r2SCAN predicts that an O atom (bonded to 1 Ga and 2 Zn; 3.26 Å from the defect) at interstitial H (charge +1; as a hydroxyl; nearest metals Zn at 2.5 Å, In at 2.7 Å, In at 2.8 Å, In at 3.2 Å and In at 3.2 Å) in amorphous oxide with a metal composition of In:Ga:Zn = 2:1:1 (remark: not checked against measurements; a learned potential made the glass; without the cell's charged background, about 0.2 eV higher per unit of positive charge; with the core hole its sign may differ) has an O 1s BE shift (initial state only) vs. mean O BE of the defect-free film of 0.24 eV and an initial-state O 1s core-level binding energy shift relative to the same atom in the defect-free structure of 0.06 eV.

r2SCAN predicts that an O atom (neighbours Zn at 1.94 Å (which has 4 O), In at 2.09 Å (5 O), In at 2.24 Å (6 O), Zn at 2.27 Å (4 O); 1.68 Å from the defect) at an O vacancy (charge +2; the missing O was bonded to 1 In and 3 Zn; nearest metals Zn at 1.9 Å, In at 2.1 Å, Zn at 2.2 Å, Zn at 3.1 Å and Zn at 3.2 Å) in amorphous indium-zinc oxide (1:1 In:Zn) (remark: not checked against measurements; a learned potential made the glass; without the cell's charged background, about 0.2 eV higher per unit of positive charge; with the core hole its sign may differ) has an O 1s BE shift (initial state only) vs. mean O BE of the defect-free film of 0.76 eV and an initial-state O 1s core-level binding energy shift relative to the same atom in the defect-free structure of 0.76 eV.

r2SCAN gives an O atom (bonded to 1 In and 2 Ga; 3.27 Å from the defect) at an O vacancy (charge +2; the missing O was bonded to 1 In and 2 Ga; nearest metals In at 2.1 Å, Ga at 2.3 Å, Ga at 2.5 Å, Ga at 2.6 Å and Ga at 3.5 Å) in amorphous oxide with a metal composition of In:Ga:Zn = 2:3:1 (remark: not checked against measurements; a learned potential made the glass; without the cell's charged background, about 0.2 eV higher per unit of positive charge; with the core hole its sign may differ) an O 1s BE shift (initial state only) vs. mean O BE of the defect-free film of 0.09 eV and an initial-state O 1s core-level binding energy shift relative to the same atom in the defect-free structure of 0.02 eV.

r2SCAN predicts that an O atom (bonded to 2 In, 1 Ga and 1 Zn; 2.86 Å from the defect) at an O vacancy holding one H (charge +1; as H on metal; the missing O was bonded to 1 In, 1 Ga and 1 Zn; nearest metals Zn at 1.9 Å, In at 2.1 Å, Ga at 2.7 Å, Zn at 3.4 Å and Zn at 3.4 Å) in amorphous InGaZnO4 of low density (5.53 g/cm³) (remark: not checked against measurements; a learned potential made the glass; includes a lasting rearrangement of the glass; without the cell's charged background, about 0.2 eV higher per unit of positive charge; with the core hole its sign may differ) has an O 1s BE shift (initial state only) vs. mean O BE of the defect-free film of 0.29 eV and an initial-state O 1s core-level binding energy shift relative to the same atom in the defect-free structure of 0.01 eV.

r2SCAN gives an O atom (bonded to 1 Ga and 3 Zn; 3.09 Å from the defect) at interstitial H (charge +1; as a hydroxyl; nearest metals Zn at 2.3 Å, Ga at 2.4 Å, Ga at 2.7 Å, Zn at 2.8 Å and Zn at 3.2 Å) in amorphous oxide with a metal composition of In:Ga:Zn = 1:1:4 (remark: not checked against measurements; a learned potential made the glass; includes a lasting rearrangement of the glass; without the cell's charged background, about 0.2 eV higher per unit of positive charge; with the core hole its sign may differ) an O 1s BE shift (initial state only) vs. mean O BE of the defect-free film of 0.35 eV and an initial-state O 1s core-level binding energy shift relative to the same atom in the defect-free structure of 0.06 eV.

r2SCAN gives an O atom (bonded to 2 In and 2 Zn; 2.44 Å from the defect) at an O vacancy holding one H (charge +1; as H on metal; the missing O was bonded to 2 In and 2 Zn; nearest metals In at 1.9 Å, Zn at 1.9 Å, In at 2.4 Å, Zn at 2.4 Å and Zn at 3.7 Å) in amorphous oxide with a metal composition of In:Ga:Zn = 2:1:3 (remark: not checked against measurements; a learned potential made the glass; without the cell's charged background, about 0.2 eV higher per unit of positive charge; with the core hole its sign may differ) an O 1s BE shift (initial state only) vs. mean O BE of the defect-free film of 0.28 eV and an initial-state O 1s core-level binding energy shift relative to the same atom in the defect-free structure of 0.33 eV.

r2SCAN gives an O atom (neighbours Ga at 1.82 Å (which has 4 O), Ga at 1.92 Å (5 O), Zn at 1.92 Å (4 O)) in amorphous In-Ga-Zn oxide (In:Ga:Zn = 2:1:2) (defect-free, quenched sample 1) (remark: not checked against measurements; a learned potential made the glass) an O 1s BE shift (initial state only) vs. mean O BE of the defect-free film of 0.24 eV.

r2SCAN gives an O atom (bonded to 2 In and 2 Ga; 3.03 Å from the defect) at an O vacancy holding one H (charge -1; as H on metal; the missing O was bonded to 2 In and 1 Ga; nearest metals Ga at 1.7 Å, In at 2.1 Å, Zn at 2.7 Å, In at 3.4 Å and Zn at 3.5 Å) in amorphous oxide with a metal composition of In:Ga:Zn = 4:2:3 (remark: not checked against measurements; a learned potential made the glass; it may ionize in a larger cell; metals trap two of the electrons, and in HSE06 such forms are almost never as stable as charge +1; includes a lasting rearrangement of the glass; without the cell's charged background, about 0.2 eV higher per unit of positive charge; with the core hole its sign may differ) an O 1s BE shift (initial state only) vs. mean O BE of the defect-free film of 0.48 eV and an initial-state O 1s core-level binding energy shift relative to the same atom in the defect-free structure of -0.12 eV.

r2SCAN predicts that an O atom (bonded to 2 In and 1 Ga; 3.95 Å from the defect) at interstitial H (charge -1; as H on metal; nearest metals In at 1.7 Å, In at 2.2 Å, Zn at 2.3 Å, Zn at 3.4 Å and In at 3.5 Å) in amorphous In-Ga-Zn oxide (In:Ga:Zn = 10:1:1) (remark: not checked against measurements; a learned potential made the glass; usually not the lowest form at this charge; includes a lasting rearrangement of the glass; without the cell's charged background, about 0.2 eV higher per unit of positive charge; with the core hole its sign may differ) has an O 1s BE shift (initial state only) vs. mean O BE of the defect-free film of 0.11 eV and an initial-state O 1s core-level binding energy shift relative to the same atom in the defect-free structure of 0.00 eV.

r2SCAN gives an O atom (bonded to 4 In; 2.75 Å from the defect) at an O vacancy holding one H (charge +1; as H on metal; the missing O was bonded to 1 In and 3 Zn; nearest metals Zn at 2.0 Å, Zn at 2.1 Å, Zn at 2.4 Å, In at 2.5 Å and In at 3.0 Å) in amorphous In-Ga-Zn oxide (In:Ga:Zn = 3:1:1) (remark: not checked against measurements; a learned potential made the glass; without the cell's charged background, about 0.2 eV higher per unit of positive charge; with the core hole its sign may differ) an O 1s BE shift (initial state only) vs. mean O BE of the defect-free film of -0.12 eV and an initial-state O 1s core-level binding energy shift relative to the same atom in the defect-free structure of -0.13 eV.

r2SCAN predicts that an O atom (of a hydroxyl; neighbours Ga at 1.94 Å (which has 4 O), In at 2.23 Å (6 O), In at 2.36 Å (6 O); H at 0.984 Å; 0.98 Å from the defect) at interstitial H (charge -1; as a hydroxyl; nearest metals Ga at 2.6 Å, In at 2.6 Å, Ga at 2.6 Å, In at 2.7 Å and Ga at 3.1 Å) in amorphous oxide with a metal composition of In:Ga:Zn = 2:2:1 (remark: not checked against measurements; a learned potential made the glass; it may ionize in a larger cell; metals trap two of the electrons, and in HSE06 such forms are almost never as stable as charge +1; without the cell's charged background, about 0.2 eV higher per unit of positive charge; with the core hole its sign may differ) has an O 1s BE shift (initial state only) vs. mean O BE of the defect-free film of 1.58 eV and an initial-state O 1s core-level binding energy shift relative to the same atom in the defect-free structure of 1.81 eV.

r2SCAN predicts that an O atom (bonded to 4 Ga; 3.27 Å from the defect) at an O vacancy (charge +2; the missing O was bonded to 3 In and 1 Ga; nearest metals In at 2.2 Å, Ga at 2.3 Å, In at 2.3 Å, In at 2.8 Å and Ga at 3.1 Å) in amorphous indium-gallium oxide (3:1 In:Ga) (remark: not checked against measurements; a learned potential made the glass; without the cell's charged background, about 0.2 eV higher per unit of positive charge; with the core hole its sign may differ) has an O 1s BE shift (initial state only) vs. mean O BE of the defect-free film of 0.96 eV and an initial-state O 1s core-level binding energy shift relative to the same atom in the defect-free structure of 0.30 eV.

r2SCAN gives an O atom (bonded to 3 In and 1 Zn; 2.72 Å from the defect) at an O vacancy holding two H (charge +2; as one H on metal and a hydroxyl; the missing O was bonded to 3 In and 1 Zn; nearest metals In at 2.0 Å, In at 2.5 Å, In at 2.6 Å, Zn at 2.6 Å and In at 3.6 Å) in amorphous oxide with a metal composition of In:Ga:Zn = 5:1:3 (remark: not checked against measurements; a learned potential made the glass; without the cell's charged background, about 0.2 eV higher per unit of positive charge; with the core hole its sign may differ) an O 1s BE shift (initial state only) vs. mean O BE of the defect-free film of 0.20 eV and an initial-state O 1s core-level binding energy shift relative to the same atom in the defect-free structure of 0.31 eV.

r2SCAN predicts that an O atom (bonded to 4 In; 2.82 Å from the defect) at interstitial H (charge -1; as H on metal; nearest metals In at 1.8 Å, In at 1.9 Å, In at 3.2 Å, In at 3.3 Å and In at 3.4 Å) in a-In2O3 (remark: not checked against measurements; a learned potential made the glass; usually not the lowest form at this charge; includes a lasting rearrangement of the glass; without the cell's charged background, about 0.2 eV higher per unit of positive charge; with the core hole its sign may differ) has an O 1s BE shift (initial state only) vs. mean O BE of the defect-free film of 0.42 eV and an initial-state O 1s core-level binding energy shift relative to the same atom in the defect-free structure of 0.01 eV.

r2SCAN predicts that an O atom (bonded to 4 Zn; 2.89 Å from the defect) at interstitial H (charge -1; as a hydroxyl; nearest metals Ga at 2.4 Å, Ga at 2.5 Å, Zn at 2.6 Å, Zn at 2.7 Å and In at 2.8 Å) in amorphous oxide with a metal composition of In:Ga:Zn = 1:3:2 (remark: not checked against measurements; a learned potential made the glass; metals trap two of the electrons, and in HSE06 such forms are almost never as stable as charge +1; without the cell's charged background, about 0.2 eV higher per unit of positive charge; with the core hole its sign may differ) has an O 1s BE shift (initial state only) vs. mean O BE of the defect-free film of -0.29 eV and an initial-state O 1s core-level binding energy shift relative to the same atom in the defect-free structure of -0.03 eV.

r2SCAN predicts that an O atom (bonded to 2 In and 1 Ga; to 3 In and 1 Ga without the defect; 2.19 Å from the defect) at an O vacancy (charge +2; the missing O was bonded to 2 In and 1 Ga; nearest metals In at 2.2 Å, In at 2.2 Å, Ga at 2.3 Å, Ga at 3.5 Å and Ga at 3.5 Å) in amorphous In-Ga oxide (In:Ga = 1:1) (remark: not checked against measurements; a learned potential made the glass; without the cell's charged background, about 0.2 eV higher per unit of positive charge; with the core hole its sign may differ) has an O 1s BE shift (initial state only) vs. mean O BE of the defect-free film of 0.22 eV and an initial-state O 1s core-level binding energy shift relative to the same atom in the defect-free structure of 0.24 eV.

r2SCAN predicts that an O atom (neighbours Zn at 1.88 Å (which has 4 O), In at 2.13 Å (5 O), In at 2.26 Å (6 O), In at 2.48 Å (6 O)) in amorphous oxide with a metal composition of In:Ga:Zn = 1:1:2 (quenched structure 2, no defects) (remark: not checked against measurements; a learned potential made the glass) has an O 1s BE shift (initial state only) vs. mean O BE of the defect-free film of -0.21 eV.

r2SCAN gives an O atom (bonded to 4 Zn; 3.04 Å from the defect) at an O vacancy (charge 0; the missing O was bonded to 1 In, 2 Ga and 1 Zn; nearest metals Ga at 1.6 Å, Ga at 1.7 Å, Zn at 1.8 Å, In at 2.8 Å and Ga at 3.2 Å) in amorphous oxide with a metal composition of In:Ga:Zn = 1:3:6 (remark: not checked against measurements; a learned potential made the glass; with the core hole its sign may differ) an O 1s BE shift (initial state only) vs. mean O BE of the defect-free film of -0.04 eV and an initial-state O 1s core-level binding energy shift relative to the same atom in the defect-free structure of -0.01 eV.